* interstitial O near the interface of SiO2 on 4H-SiC(11-20), 0.0 Å into the amorphous SiO2 from interface 1, bonded to 3 Si at charge +2, bonded to 2 Si at charge -2: HSE (remark: one site in one model; a metastable level; the defect moves or rebonds away from this site; this method missed its lab check) Franck–Condon level for -1 → -2 above the valence band top of 4H-SiC 2.53 eV, relaxation energy after the vertical transition from charge -1 to -2 0.60 eV, Franck–Condon level for -2 → -1 above the valence band top of 4H-SiC 1.37 eV, relaxation energy after the vertical transition from charge -2 to -1 0.56 eV, configuration-coordinate difference ΔQ between the -1 and -2 charge states 2.1 amu^½ Å